FeIr2 in Immm | r²SCAN | compression modulus: 279 GPa
Ti₅Ta₂N₈ in No. 2 | GGA-PBEsol | compression modulus: 281 GPa
Pb₃Ir₄O₁₄ in No. 166 | r²SCAN | compression modulus: 164 GPa
Ca₄Lu₂O₇ in No. 166 | r²SCAN | compression modulus: 130 GPa
CaCd(AsO₄)(OH) in No. 15 | r²SCAN | compression modulus: 81 GPa
NaY₁₂Zr₂MoO₂₄ in No. 148 | r²SCAN | compression modulus: 143 GPa
La₇Ni₄Sb₃Te₆ in No. 157 | r2SCAN+rVV10 | compression modulus: 41 GPa
Cs₂Cd₃S₄ in No. 72 | r2SCAN+rVV10 | compression modulus: 28 GPa
Sr₃LuScO₆ in No. 5 | r²SCAN | compression modulus: 100 GPa
MoTeO₆ in No. 2 | r2SCAN+U | compression modulus: 79 GPa
AcGe₂ in No. 191 | r²SCAN | compression modulus: 62 GPa
Bi₂Sb₂Te₃ in No. 166 | r2SCAN+rVV10 | compression modulus: 35 GPa
YFeWO₆ in No. 33 | r2SCAN+U | compression modulus: 177 GPa
Zr₇In₃N₂ in No. 65 | r²SCAN | compression modulus: 131 GPa
LaSi in No. 63 | r²SCAN | compression modulus: 70 GPa
CsCuHfS₃ in No. 63 | r2SCAN+rVV10 | compression modulus: 48 GPa